Simulation summary

| Formula | Space group | System | Theory | Result |
|---|---|---|---|---|
| V3NbTe8 | R-3m, no. 166 | 2D sheet, 2 monolayers | BEEF-vdW | average DOS within approximately ±0.2 eV of the Fermi level 0.384 states/eV per atom; spin polarisation in the vicinity of the Fermi level -3.83 %; largest on-site spin moment 1.389 Bohr magnetons |
| Ta4FePt | P4/mcc | (101) surface, 3.9 Å film | HSE | average DOS within approximately ±0.2 eV of the Fermi level 0.533 states/eV per atom |